First-principles data

HISS run on an N dangling bond (backed by two Si) with O in place of the N near the interface of nitrided SiO2 on Si(001), 2.0 Å into the amorphous SiO2 from interface 2 (remark: one site in one model; shallow levels aren't counted) finished: stable charge across the gap of Si = 0.00 e